With r2SCAN+D3(BJ), we obtain for a freestanding sheet of V2BaF12 (space group P1) (1-layer slab) a mean NN distance of 1.840 Å, a thickness t measured between outermost atomic centres of 7.751 Å, a unit cell dimension a of 4.845 Å and a lattice parameter b of 9.387 Å.
Calculations on the (10-10) surface of LaRuIn (space group P-62m) (12.9 Å film) with r2SCAN meta-GGA yield a mean NN distance of 2.720 Å, a film thickness t from the outermost nuclear positions of 12.11 Å and a shortest interatomic distance d_min of 2.508 Å.
Calculations on a CuNiPdLa2(010) slab (space group P21/m) (film 14.5 angstroms in thickness) with DFT (PBEsol) yield a mean NN distance of 2.651 Å, a film thickness t from the outermost nuclear positions of 12.39 Å and a shortest interatomic distance d_min of 2.418 Å.
Calculations on the (100) surface of Na2AgPO4 (space group I-42m) (7.2 Å film) with r2SCAN meta-GGA yield a mean NN distance of 1.777 Å, a film thickness t from the outermost nuclear positions of 6.750 Å and a shortest interatomic distance d_min of 1.527 Å.
With HSE06 hybrid DFT, we obtain for a fergusonite lanthanum orthoniobate(110) slab (film 9.8 angstroms in thickness) a mean NN distance of 1.935 Å, a film thickness t from the outermost nuclear positions of 8.856 Å and a shortest interatomic distance d_min of 1.816 Å.
With r2SCAN meta-GGA, we obtain for the (0001) surface plane of calcium iridate (CaIrO3) (space group R-3) (film 4.8 angstroms in thickness) a mean NN distance of 2.048 Å, a film thickness t from the outermost nuclear positions of 3.520 Å and a shortest interatomic distance d_min of 2.019 Å.
Calculations on an AgLaOSe(101) slab (space group P4/nmm) (film 11.2 angstroms in thickness) with HSE06 hybrid DFT yield a mean NN distance of 2.492 Å, a film thickness t from the outermost nuclear positions of 9.906 Å and a shortest interatomic distance d_min of 2.199 Å.
Calculations on a beta-RbCO2(010) slab (film 22.6 angstroms in thickness) with r2SCAN meta-GGA yield a mean NN distance of 1.668 Å, a film thickness t from the outermost nuclear positions of 20.92 Å and a shortest interatomic distance d_min of 1.222 Å.
With r2SCAN meta-GGA, we obtain for the (001) surface of W6Ag (space group C2/m) (10.5 Å film) a mean NN distance of 2.602 Å, a film thickness t from the outermost nuclear positions of 9.584 Å and a shortest interatomic distance d_min of 2.415 Å.
Calculations on the (010) surface of CaPb4S5 (space group Immm) (8.8 Å film) with r2SCAN meta-GGA yield a mean NN distance of 2.861 Å, a film thickness t from the outermost nuclear positions of 5.865 Å and a shortest interatomic distance d_min of 2.789 Å.
With r2SCAN meta-GGA, we obtain for a GaIr2CaSi(100) slab (space group P4/nmm) (film 6.2 angstroms in thickness) a mean NN distance of 2.516 Å, a film thickness t from the outermost nuclear positions of 4.262 Å and a shortest interatomic distance d_min of 2.332 Å.
Calculations on a Ni3PdPtFe5(110) slab (space group P4mm) (film 5.5 angstroms in thickness) with DFT (PBEsol) yield a mean NN distance of 2.462 Å, a film thickness t from the outermost nuclear positions of 3.891 Å and a shortest interatomic distance d_min of 2.375 Å.
Calculations on a freestanding sheet of CrSeI (space group P21/m) (1-layer slab) with r2SCAN+rVV10 yield a mean NN distance of 2.580 Å, a thickness t measured between outermost atomic centres of 3.269 Å, a unit cell dimension a of 3.761 Å and a lattice parameter b of 6.595 Å.
With HSE06 hybrid DFT, we obtain for an AuKTe2(100) slab (space group P4/mbm) (film 16.1 angstroms in thickness) a mean NN distance of 2.919 Å, a film thickness t from the outermost nuclear positions of 15.17 Å and a shortest interatomic distance d_min of 2.656 Å.
Calculations on a SnCu2Sr(11-20) slab (space group P63/mmc) (film 8.8 angstroms in thickness) with DFT (PBEsol) yield a mean NN distance of 2.689 Å, a film thickness t from the outermost nuclear positions of 6.883 Å and a shortest interatomic distance d_min of 2.541 Å.
Calculations on a Ru5TiSi4(101) slab (space group P4/mmm) (film 8.6 angstroms in thickness) with r2SCAN meta-GGA yield a mean NN distance of 2.421 Å, a film thickness t from the outermost nuclear positions of 7.818 Å and a shortest interatomic distance d_min of 2.346 Å.
With r2SCAN meta-GGA, we obtain for the (001) surface of Tl2CdGeS4 (space group I-42m) (9.7 Å film) a mean NN distance of 2.505 Å, a film thickness t from the outermost nuclear positions of 9.165 Å and a shortest interatomic distance d_min of 2.191 Å.
Calculations on an Al2GeS(110) slab (space group I-42d) (film 5.9 angstroms in thickness) with r2SCAN meta-GGA yield a mean NN distance of 2.365 Å, a film thickness t from the outermost nuclear positions of 4.885 Å and a shortest interatomic distance d_min of 2.300 Å.
Calculations on a NiPt2Fe2Mn(110) slab (space group P4/mmm) (film 7.6 angstroms in thickness) with DFT (PBEsol) (remark: not the ground state) yield a mean NN distance of 2.505 Å, a film thickness t from the outermost nuclear positions of 6.399 Å and a shortest interatomic distance d_min of 2.368 Å.
With r2SCAN meta-GGA, we obtain for the (10-10) surface plane of caesium auride oxide (Cs3AuO) (space group P63/mmc) (film 13.4 angstroms in thickness) a mean NN distance of 3.000 Å, a film thickness t from the outermost nuclear positions of 11.21 Å and a shortest interatomic distance d_min of 2.780 Å.
Calculations on a freestanding sheet of Sc2PTe2 (space group R-3m) (1-layer slab) with r2SCAN+D3(BJ) yield a mean NN distance of 2.756 Å, a thickness t measured between outermost atomic centres of 6.864 Å and a unit cell dimension a of 3.781 Å.
Calculations on the (100) surface of Sr4PbS5 (space group I4/mmm) (4.2 Å film) with HSE06 hybrid DFT yield a mean NN distance of 2.780 Å, a film thickness t from the outermost nuclear positions of 2.099 Å and a shortest interatomic distance d_min of 2.761 Å.
Calculations on a ZnMg2O3(100) slab (space group Cmc21) (film 14.7 angstroms in thickness) with HSE06 hybrid DFT yield a mean NN distance of 1.944 Å, a film thickness t from the outermost nuclear positions of 13.08 Å and a shortest interatomic distance d_min of 1.890 Å.
With r2SCAN meta-GGA, we obtain for a CoHf2Si2(010) slab (space group C2/m) (film 3.8 angstroms in thickness) a mean NN distance of 2.415 Å, a film thickness t from the outermost nuclear positions of 2.589 Å and a shortest interatomic distance d_min of 2.266 Å.